the gas-phase reaction GeH3(OtBu) → GeH3 + OtBu was studied in ωB97M-V//PBE0-D3(BJ) (remark: not checked against measurements), where its reaction enthalpy for bond cleavage at 298 K equals 359.2 kJ/mol, its Gibbs free energy change of the reaction at 298 K and 1 bar equals 310 kJ/mol, its Gibbs free energy change of the reaction at 500 K and 1 bar equals 276 kJ/mol and its Gibbs free energy change of the reaction at 700 K and 1 bar equals 242 kJ/mol. the gas-phase reaction LaCp2(CF3) → LaCp2 + CF3 was studied in ωB97M(2)//PBE0-D3(BJ) (remark: not checked against measurements), where its reaction enthalpy for bond cleavage at 298 K equals 341.7 kJ/mol. the gas-phase reaction InMe2(CH2SiMe3) → InMe2 + CH2SiMe3 was studied in CCSD(T)//PBE0-D3(BJ) (remark: not checked against measurements), where its reaction enthalpy for bond cleavage at 298 K equals 275.4 kJ/mol. Within PBE0-D3(BJ), the gas-phase reaction Co(acac)(CO)2 → Co(CO)2 + acac (acac: acetylacetonato) (remark: not checked against measurements; a ground state's spin is unsure) is found to have a reaction enthalpy for bond cleavage at 298 K of 349.1 kJ/mol and a reaction entropy at 298 K and 1 bar of 171 J/(mol K). Within PBE0-D3(BJ), the gas-phase reaction CoCp2 → CoCp + Cp (remark: not checked against measurements; a ground state's spin is unsure) is found to have a reaction enthalpy for bond cleavage at 298 K of 346.0 kJ/mol and a reaction entropy at 298 K and 1 bar of 197 J/(mol K). the gas-phase reaction IrBr4 → IrBr3 + Br was studied in PBE0-D3(BJ) (remark: not checked against measurements; a ground state's spin is unsure), where its reaction enthalpy for bond cleavage at 298 K equals 186.8 kJ/mol and its reaction entropy at 298 K and 1 bar equals 130 J/(mol K). Within r2SCAN-D4//PBE0-D3(BJ), the gas-phase reaction ZnCl(OPh) → ZnCl + OPh (remark: not checked against measurements) is found to have a reaction enthalpy for bond cleavage at 298 K of 268.6 kJ/mol. the gas-phase reaction SeH(NH2) → SeH + NH2 was studied in r2SCAN-D4//PBE0-D3(BJ) (remark: not checked against measurements), where its reaction enthalpy for bond cleavage at 298 K equals 221.7 kJ/mol. Within ωB97M(2)//PBE0-D3(BJ), the gas-phase reaction GeHF3 → GeF3 + H is found to have a reaction enthalpy for bond cleavage at 298 K of 359.7 kJ/mol. Within r2SCAN-D4//PBE0-D3(BJ), the gas-phase reaction Mg(iPrCp)2 → Mg(iPrCp) + iPrCp (remark: not checked against measurements) is found to have a reaction enthalpy for bond cleavage at 298 K of 317.8 kJ/mol. the gas-phase reaction SnCl4(NMe3) → SnCl4 + NMe3 was studied in ωB97M-V//PBE0-D3(BJ) (remark: not checked against measurements), where its reaction enthalpy for bond cleavage at 298 K equals 76.8 kJ/mol, its Gibbs free energy change of the reaction at 298 K and 1 bar equals 26 kJ/mol, its Gibbs free energy change of the reaction at 500 K and 1 bar equals -10 kJ/mol and its Gibbs free energy change of the reaction at 700 K and 1 bar equals -44 kJ/mol. Within PBE0-D3(BJ), the gas-phase reaction HfMe2 → HfMe + Me (remark: not checked against measurements; spin-orbit coupling is treated only roughly) is found to have a reaction enthalpy for bond cleavage at 298 K of 302.1 kJ/mol and a reaction entropy at 298 K and 1 bar of 133 J/(mol K). Within r2SCAN-D4//PBE0-D3(BJ), the gas-phase reaction ZrCl(OiPr)3 → ZrCl(OiPr)2 + OiPr (remark: not checked against measurements) is found to have a reaction enthalpy for bond cleavage at 298 K of 463.4 kJ/mol. Within PBE0-D3(BJ), the gas-phase reaction MgMe2 → MgMe + Me (remark: not checked against measurements) is found to have a reaction enthalpy for bond cleavage at 298 K of 251.7 kJ/mol and a reaction entropy at 298 K and 1 bar of 134 J/(mol K). the gas-phase reaction LaCl3(SMe2) → LaCl3 + Me2S was studied in ωB97M-V//PBE0-D3(BJ) (remark: not checked against measurements), where its reaction enthalpy for bond cleavage at 298 K equals 100.6 kJ/mol, its Gibbs free energy change of the reaction at 298 K and 1 bar equals 55 kJ/mol, its Gibbs free energy change of the reaction at 500 K and 1 bar equals 21 kJ/mol and its Gibbs free energy change of the reaction at 700 K and 1 bar equals -13 kJ/mol. the gas-phase reaction Cr(CO)5(PMe3) → Cr(CO)4(PMe3) + CO was studied in PBE0-D3(BJ) (remark: this method missed its lab check), where its reaction enthalpy for bond cleavage at 298 K equals 191.7 kJ/mol and its reaction entropy at 298 K and 1 bar equals 154 J/(mol K). the gas-phase reaction SnMe3(NEt2) → SnMe3 + NEt2 was studied in PBE0-D3(BJ) (remark: not checked against measurements), where its reaction enthalpy for bond cleavage at 298 K equals 248.1 kJ/mol and its reaction entropy at 298 K and 1 bar equals 187 J/(mol K). the gas-phase reaction Rh(MeCp)(CO)2 → Rh(CO)2 + MeCp was studied in ωB97M(2)//PBE0-D3(BJ) (remark: not checked against measurements; far from the other functionals), where its reaction enthalpy for bond cleavage at 298 K equals 407.3 kJ/mol. the gas-phase reaction Ag(iPr-fmd) → Ag + iPr-fmd (iPr-fmd: N,N'-diisopropylformamidinato) was studied in PBE0-D3(BJ) (remark: not checked against measurements), where its reaction enthalpy for bond cleavage at 298 K equals 186.9 kJ/mol and its reaction entropy at 298 K and 1 bar equals 140 J/(mol K). Within CCSD(T)//PBE0-D3(BJ), the gas-phase reaction TaCl5(OH2) → TaCl5 + H2O (remark: not checked against measurements) is found to have a reaction enthalpy for bond cleavage at 298 K of 69.8 kJ/mol. the gas-phase reaction CH3Cl → CH3 + Cl was studied in ωB97M-V//PBE0-D3(BJ), where its reaction enthalpy for bond cleavage at 298 K equals 353.4 kJ/mol, its Gibbs free energy change of the reaction at 298 K and 1 bar equals 316 kJ/mol, its Gibbs free energy change of the reaction at 500 K and 1 bar equals 290 kJ/mol and its Gibbs free energy change of the reaction at 700 K and 1 bar equals 262 kJ/mol. the gas-phase reaction ZnHF → ZnF + H was studied in CCSD(T)//PBE0-D3(BJ), where its reaction enthalpy for bond cleavage at 298 K equals 348.2 kJ/mol. the gas-phase reaction AsMe2(SiH3) → AsMe2 + SiH3 was studied in r2SCAN-D4//PBE0-D3(BJ), where its reaction enthalpy for bond cleavage at 298 K equals 247.4 kJ/mol. Within ωB97M-V//PBE0-D3(BJ), the gas-phase reaction Cu(acac)(NH3) → Cu(acac) + NH3 (acac: acetylacetonato) (remark: this method missed its lab check) is found to have a reaction enthalpy for bond cleavage at 298 K of 111.0 kJ/mol, a Gibbs free energy change of the reaction at 298 K and 1 bar of 73 kJ/mol, a Gibbs free energy change of the reaction at 500 K and 1 bar of 45 kJ/mol and a Gibbs free energy change of the reaction at 700 K and 1 bar of 18 kJ/mol. Within ωB97M-V//PBE0-D3(BJ), the gas-phase reaction ZrBr2 → ZrBr + Br (remark: not checked against measurements; a ground state's spin is unsure; spin-orbit coupling is treated only roughly) is found to have a reaction enthalpy for bond cleavage at 298 K of 445.9 kJ/mol, a Gibbs free energy change of the reaction at 298 K and 1 bar of 413 kJ/mol, a Gibbs free energy change of the reaction at 500 K and 1 bar of 390 kJ/mol and a Gibbs free energy change of the reaction at 700 K and 1 bar of 366 kJ/mol. Within ωB97M-V//PBE0-D3(BJ), the gas-phase reaction Ge(SMe)4 → Ge(SMe)3 + SMe (remark: not checked against measurements) is found to have a reaction enthalpy for bond cleavage at 298 K of 300.6 kJ/mol, a Gibbs free energy change of the reaction at 298 K and 1 bar of 244 kJ/mol, a Gibbs free energy change of the reaction at 500 K and 1 bar of 203 kJ/mol and a Gibbs free energy change of the reaction at 700 K and 1 bar of 163 kJ/mol. the gas-phase reaction Rh(EtCp)(C2H4)2 → Rh(EtCp)(C2H4) + C2H4 was studied in r2SCAN-D4//PBE0-D3(BJ) (remark: not checked against measurements), where its reaction enthalpy for bond cleavage at 298 K equals 177.7 kJ/mol. Within CCSD(T)//PBE0-D3(BJ), the gas-phase reaction W(CO)3 → W(CO)2 + CO is found to have a reaction enthalpy for bond cleavage at 298 K of 263.8 kJ/mol. the gas-phase reaction WCl5(PH3) → WCl5 + PH3 was studied in CCSD(T)//PBE0-D3(BJ) (remark: spin-orbit coupling is treated only roughly), where its reaction enthalpy for bond cleavage at 298 K equals 67.3 kJ/mol. Within ωB97M-V//PBE0-D3(BJ), the gas-phase reaction Ta(nBu)Cl4 → TaCl4 + nBu is found to have a reaction enthalpy for bond cleavage at 298 K of 210.1 kJ/mol, a Gibbs free energy change of the reaction at 298 K and 1 bar of 150 kJ/mol, a Gibbs free energy change of the reaction at 500 K and 1 bar of 108 kJ/mol and a Gibbs free energy change of the reaction at 700 K and 1 bar of 67 kJ/mol. Within CCSD(T)//PBE0-D3(BJ), the gas-phase reaction RhCl(cod) → RhCl + cod (cod: 1,5-cyclooctadiene) (remark: not checked against measurements; spin-orbit coupling is treated only roughly) is found to have a reaction enthalpy for bond cleavage at 298 K of 364.0 kJ/mol. the gas-phase reaction Ba(NEtMe)2 → Ba(NEtMe) + NEtMe was studied in CCSD(T)//PBE0-D3(BJ) (remark: not checked against measurements), where its reaction enthalpy for bond cleavage at 298 K equals 259.8 kJ/mol.